Compound, System, Functional, Remark, ³¹P isotropic hyperfine interaction a_iso [MHz], "Anisotropic part of the ³¹P hyperfine tensor, (A∥ − a_iso)/2 [MHz]"
gallium monophosphide, "P vacancy next to N replacing P, charge 0, spin 1/2, about C1 symmetry, nucleus: P with 4 Ga at 2.34 to 2.44 Å, 2.44 Å from the atom with the most spin", HSE06 hybrid DFT, this charge is never the stable one; the isotropic part lacks core polarization, 161, 19.8